DFT results

According to HSE06 on r²SCAN geometries, a Ga atom (neighbours O at 1.85, 1.86, 1.87 and 2.06 Å; H at 1.89 Å; nearest metal Ga at 2.81 Å; 1.45 Å from the defect) at an O vacancy holding one H (charge 0; as H on metal; the missing O was bonded to 1 In and 3 Ga; nearest metals Ga at 1.4 Å, Ga at 2.2 Å, In at 2.3 Å, Ga at 2.7 Å and Ga at 3.3 Å) in amorphous In-Ga oxide (In:Ga = 1:2) (remark: not checked against measurements; a learned potential made the glass; it may ionize in a larger cell; this method's Ga and In couplings were 30 to 70% too small in two measured radicals; the isotropic part lacks core polarization; this form is never the stable one in HSE06) has an isotropic ⁶⁹Ga hyperfine coupling of 225 MHz, a principal ⁶⁹Ga hyperfine value (smallest in size) of 208 MHz, a principal ⁶⁹Ga hyperfine value (middle in size) of 209 MHz and a principal ⁶⁹Ga hyperfine value (largest in size) of 258 MHz.